## Cp-to-CHCHCHCHCH conversion on Ru(10-11) (both species adsorbed)
rev-vdW-DF2 results
remark: not checked against measurements
reaction energy at infinite separation of the adsorbed species: -0.06 eV

## clean Si(001)-2×1, band of the bend of SiH bonded to three Si (2 modes per cell) at the reacting site after the step SiHCl3(g) → SiCl3* + H* (at the two atoms of one dimer (bare Si and bare Si)), 2.4 nm² cell
DFT (PBEsol) results
remark: the product may have lower forms
intensity-weighted mean harmonic frequency: 579 cm-1

## zinc-blende SiGe in F-43m, B on Si's site next to a vacancy of Si, an ordered alloy, in its lowest form at each charge
DD-r2SCAN results
remark: the spin is unsure; not checked against measurements
trap level Et − Ev (1-/0): 0.36 eV
pressure derivative of the (0/-1) level position above the valence-band maximum: -6 meV/GPa
pressure coefficient of EC − ε(0/-1): -11 meV/GPa

## hexagonal germanium(IV) oxide, oxygen divacancy, charge -1, spin 1/2, about C2 symmetry, nucleus: Ge with 2 O at 1.83 Å, with the most spin
HSE06 hybrid DFT results
nuclear quadrupole coupling constant CQ of ⁷³Ge: 38.5 MHz
EFG asymmetry parameter η: 0.50
N↑ − N↓ in the atom's Voronoi cell: 0.241 electrons
s-orbital spin population in the atom's PAW sphere: 0.136 electrons
p-projected spin magnetization within the atom's PAW sphere: 0.050 electrons
d-projected spin magnetization within the atom's PAW sphere: 0.001 electrons

## AlH(CH3)2Br* → Al(CH3)2Br* + H* on Al/Sc-terminated Al3Sc(111)
optB88-vdW//rev-vdW-DF2 results
remark: the same calculation in rev-vdW-DF2 missed its lab check; only an estimate, as no saddle converged
activation energy (Ea) relative to the adsorbed reactant state: 0.00 eV

## P-doped amorphous SiO2 (PSG) with eight Si atoms for every P atom (simulation cell Si32P4O74), one CO2 molecule, at one cell's bottleneck, in a ring of 7 Si, 1 P and 8 O atoms, centred 2.04 Å from the nearest atom of the undisturbed glass, closest contact C to O 2.48 Å
r2SCAN+rVV10 results
remark: not checked against measurements; the glass is a bond-switching model
Ea for permeation (highest transition state on the easiest route through the glass vs. the free gas): 0.96 eV
ETS − E_min for diffusion (TS: highest point of the easiest path through the glass, min: lowest-energy site): 1.41 eV
ZPE correction to the permeation barrier: 0.05 eV

## amorphous InGaZnO4, In atom (bonded to 6 O; 3.27 Å from the defect) at an O vacancy holding two H (charge 0; as two H on metals; the missing O was bonded to 3 In and 1 Zn; nearest metals In at 1.8 Å, Zn at 2.0 Å, In at 2.2 Å, In at 2.6 Å and Ga at 3.5 Å)
HSE06 on r2SCAN geometries results
remark: such values missed their lab check, which had only other elements; a learned potential made the glass; includes a lasting rearrangement of the glass
¹¹⁵In C_Q: -139 MHz

## N–Si bond scission of SiN* to N* + Si* over the Si termination of tetragonal WSi2(112)
harmonic transition-state theory on optB88-vdW//rev-vdW-DF2 results
remark: the same calculation in rev-vdW-DF2 missed its lab check on barriers; the surface itself rearranges; the saddle has no imaginary mode on a rigid slab
log10 of the rate constant of the forward reaction in s⁻¹ at 200 °C: 6.8
log10 of the rate constant of the forward reaction in s⁻¹ at 300 °C: 7.9
log10 of the rate constant of the forward reaction in s⁻¹ at 400 °C: 8.6

## alpha-quartz silicon(IV) oxide in P3221, no. 154, substitutional beryllium on the silicon site, net spin 0 μB at charge 0 and 1 μB at charge -1
HISS + one-dimensional multiphonon theory with HSE06 coupling results
remark: the spin is unsure; a lower electronic state was found; one vibration describes it poorly; from an extrapolated curve; such values missed their lab check badly, and real capture can be far faster
direct non-radiative multiphonon capture cross-section for electrons at 300 K, defect initially in charge state 0: 4.6e-18 cm²

## gas-phase dissociative ionization e⁻ + nOctSH → CH2CH2CH2CH2CH2CH2SH⁺ (rearranged) + C2H5 + 2 e⁻, parent molecule: 1-octanethiol
B2GP-PLYP-D3(BJ)//ωB97X-D3(BJ) results
remark: not checked against measurements
thermodynamic threshold energy at 0 K: 8.98 eV

## gas-phase dissociative ionization e⁻ + BMe(NH2)2 → BMe(NH2) + NH2⁺ + 2 e⁻
CCSD(T)//ωB97X-D3(BJ) results
remark: not checked against measurements
thermodynamic threshold energy at 0 K: 16.55 eV

## amorphous Si3N4 with 4.3 NH2 and 4.3 NH per nm², MoCl5 adsorbed on a full inhibitor layer of pinacolborane (bound by HBpin + H* → BC6H12O2* + H2; 1.7 per nm²), less one molecule per cell,, 1.16 nm² cell
transition-state theory on rev-vdW-DF2//r2SCAN+rVV10 results
remark: not checked against measurements; one patch of a glass that a learned potential made; the slab has a lower form; with estimated vibrations
activation energy for molecular desorption from the Arrhenius equation at 400 °C: 1.40 eV
log10(k_des/s⁻¹) for molecular desorption at 250 °C: 6.3
log10(k_des/s⁻¹) for molecular desorption at 400 °C: 9.3
log10(k_des/s⁻¹) for molecular desorption at 550 °C: 11.2

## gas-phase reaction GaCpMe2 → GaMe2 + Cp
a collision-limit estimate on ωB97M-V//PBE0-D3(BJ) results
remark: not checked against measurements
log10 of the upper limit to the high-pressure-limit rate constant (s⁻¹) at 200 °C: -11.9
log10 of the upper limit to the high-pressure-limit rate constant (s⁻¹) at 300 °C: -6.4
log10 of the upper limit to the high-pressure-limit rate constant (s⁻¹) at 400 °C: -2.6

## gas-phase reaction AlEt2Cl → AlEtCl + Et
a collision-limit estimate on ωB97M(2)//PBE0-D3(BJ) results
remark: not checked against measurements
log10 of the upper limit to the high-pressure-limit rate constant (s⁻¹) at 200 °C: -15.7
log10 of the upper limit to the high-pressure-limit rate constant (s⁻¹) at 300 °C: -9.4
log10 of the upper limit to the high-pressure-limit rate constant (s⁻¹) at 400 °C: -5.0

## Ni(CO)3⁻ + PF3 channel of dissociative attachment to Ni(CO)3(PF3) in the gas phase
r2SCAN-D4//ωB97X-D3(BJ) results
remark: not checked against measurements
thermodynamic threshold energy at 0 K: -0.14 eV

## splitting of a free SiFCl2I molecule into neutral SiFCl2 and I fragments
CCSD(T)//ωB97X-D3(BJ) results
remark: not checked against measurements
BDE(0 K): 3.17 eV